Calculated properties

[CCSD(T)//PBE0-D3(BJ)] gas-phase reaction AlBrI2 → AlBrI + I (remark: not checked against measurements): heat of reaction, ΔH, at 298 K = 326.7 kJ mol⁻¹